At the ωB97X-D3(BJ) level, the transition state of the gas-phase reaction Ru(C2H5)Cp(CO) + B(OH)(OSiH3)2 → RuH(OB(OSiH3)2)(C2H5)Cp(CO) (singlet path; second reactant: a molecular model of boron's hydroxyl; surface modeled: silica) shows a breaking hydrogen–oxygen bond distance of 1.40 Å, a Mayer bond order of the breaking H–O bond of 0.25, a d(Ru–H) of the forming bond of 1.61 Å, a Mayer bond order (MBO) of the Ru–H bond being formed of 0.61, a d(Ru–O) of the forming bond of 2.15 Å and a Mayer bond order (MBO) of the Ru–O bond being formed of 0.33.
According to PBEsol (partly with r²SCAN force constants) + T-matrix and Boltzmann transport, Sn at the Ga position in GaN (defects of charge +1 at 1 × 10²⁰ cm⁻³, no scattering by free electrons or holes) (remark: the same calculation in r2SCAN missed its lab check on dopants that give free carriers; the defect's scattering is probably a little low) has a ⟨τ_ph-def⁻¹⟩ at 1 THz of 0.034 ns⁻¹, a ⟨τ_ph-def⁻¹⟩ at 1.5 THz of 0.21 ns⁻¹, a ⟨τ_ph-def⁻¹⟩ at 2 THz of 0.85 ns⁻¹, a ⟨τ_ph-def⁻¹⟩ at 3 THz of 11 ns⁻¹, a ⟨τ_ph-def⁻¹⟩ at 4 THz of 64 ns⁻¹ and a ⟨τ_ph-def⁻¹⟩ at 6 THz of 21 ns⁻¹.
At the B2GP-PLYP-D3(BJ)//ωB97X-D3(BJ) level, gas-phase negative ion formation via e⁻ + LaCl₃(PH₃) → LaCl₂(PH₃)⁻ + Cl (remark: not checked against measurements; a ground state's spin is unsure) shows a thermodynamic threshold energy at 0 K of 4.55 eV.
According to harmonic transition-state theory on optB88-vdW//rev-vdW-DF2, the reaction Ni(CH2CCH2)(Cp)* → Ni(Cp)* + CH2CCH2* on Si-terminated NiSi2(111) (remark: the same calculation in rev-vdW-DF2 missed its lab check on barriers; the barrier may be far too high, as the path may not begin at the reactant's lowest pose) has a lg(k_fwd/s⁻¹) at 200 °C of 7.5, a lg(k_fwd/s⁻¹) at 300 °C of 8.5, a lg(k_fwd/s⁻¹) at 400 °C of 9.2 and a log10 of the site-normalized backward rate constant in s⁻¹ at unit coverages, 300 °C of 4.1.
At the transition-state theory on r²SCAN+rVV10 level, the reaction Si-N + H2O → Si-OH + H-N of one molecule with one Si-N bond in vitreous Hf₂Si₂O₅N₂ (at one 1.78 Å bond picked for a low transition state and for a low product, with the attacked Si bonded to 3 O and 1 N, and the leaving N to 3 Si at angles of 116° and 120° to the bond) (remark: not checked against measurements; a learned potential made the glass; the search is unsure in glasses with a metal; rough, as the saddle's unstable mode wasn't resolved; no tunnelling or back reaction) shows a log10 of the rate constant in s⁻¹ from the pre-reaction complex at 400 °C of 12.0, a log10 of the rate in s⁻¹, normalized per bond, at the equilibrium gas loading for 1 bar and 400 °C of 6.3, a log10 of the rate constant in s⁻¹ from the pre-reaction complex at 900 °C of 12.4 and a log10 of the rate in s⁻¹, normalized per bond, at the equilibrium gas loading for 1 bar and 900 °C of 5.5.
According to DFT-PBEsol, Ag in the symmetric tilt Σ3(111)/[1-10] GB of fcc Cu (1 solute atom per 0.66 nm²) (remark: the same calculation in r2SCAN missed its lab check) has a min E_seg vs. substitutional solute in bulk Cu (E_seg < 0: segregation favored) of 0.00 eV.
At the optB88-vdW//rev-vdW-DF2 level, the reaction TiH(N(CH3)2)2Cl* + H* → Ti(N(CH3)2)2Cl* + H2* on Al-terminated Al3Ti(110) (remark: this method puts whole depositions too far uphill) shows a ΔE_rxn (species adsorbed separately) of 0.51 eV.
According to optB88-vdW//rev-vdW-DF2, SiH₃N(CH₃)₂* dissociation to SiH₂N(CH₃)₂* and H* on the Ni/Si-terminated NiSi(111) surface with 2.6 preadsorbed Si atoms per nm² (simulation cell of 1.16 nm² in the surface plane) (remark: the same calculation in rev-vdW-DF2 missed its lab check on clean surfaces' barriers; the saddle is mainly another motion than the bond's breaking; the clean surface's value is doubtful; it binds differently on the clean surface) has a difference in gas-referenced transition-state energy between the covered and clean surfaces (covered − clean) of 0.66 eV.
At the PBE0-D3(BJ) on r²SCAN+rVV10 geometries level, the reaction Hf-O + HF → Hf-F + H-O of one molecule with one Hf-O bond in vitreous HfAl₂O₅ (min. found across such bonds) (remark: the same calculation in r2SCAN+rVV10 missed its lab check on reaction energies; a learned potential made the glass; the search is unsure in glasses with a metal; the attacked bond doesn't fully break) shows a reaction energy ΔE referenced to the isolated molecule and the bare glass, negative if favorable of -1.33 eV.
At the ωB97X-D3(BJ) level, gaseous SbCl2(NMe2) (name: dichloro(dimethylamido)antimony) shows a zero-point vibrational energy (ZPVE) of 2.316 eV.
At the PBEsol on HSE06 geometries level, interstitial H (charge -1; 1.2 Å into the monoclinic HfO2 from the interface; nearest its centre are H at 0.0 Å, Hf at 2.0 Å and Hf at 2.0 Å) in a stack of amorphous SiO₂ with a monoclinic HfO₂(001) overlayer (remark: atoms' shifts narrowly missed their lab check; one small model of the interface) shows a defect-induced Hf 4f core-level binding energy shift (initial-state approximation, single atom at 2.0 Å from the defect centre, lower-valued of 2 groups there) of -0.56 eV, a defect-induced Hf 4f core-level binding energy shift (initial-state approximation, single atom at 2.0 Å from the defect centre, higher-valued of 2 groups there) of -0.37 eV, an initial-state ΔBE(O 1s) due to the defect (single atom, 3rd highest ΔBE of 3 site types 2.3 Å from defect center) of -0.61 eV, an initial-state O 1s binding-energy shift caused by the defect (mean over 2 atoms 2.3 Å from the defect's centre, the 2nd highest in value of 3 sorts there) of -0.36 eV, a defect-induced O 1s XPS binding energy shift in the initial-state approximation for the one atom of the highest-valued of 3 types located 2.3 Å from the center of the defect of -0.29 eV and a defect-induced initial-state O 1s CLS of a single atom at 2.5 Å from the centre of the defect of -0.32 eV.
At the one-shot HSE06 on r²SCAN+rVV10 orbitals and geometries level, a free-standing (100) film of 8 cation layers cut from monoclinic (P21/c) ZrO2 (bare) (remark: not checked against measurements) shows a surface formation energy (mean of both faces) of 1.63 J m⁻² and an energy with respect to the bulk monoclinic (P21/c) phase of 351.5 meV per cation.